compound, symmetry, case, method, calculated VBM–CBM gap [eV]
Mn3Cu3Se8, #166, ↑↑↓ spin order, hybrid DFT (HSE06), 0.0
C3H3N7O3, #2, under biaxial strain of +1.6% in the (100) plane, HSE06+D3, 4.5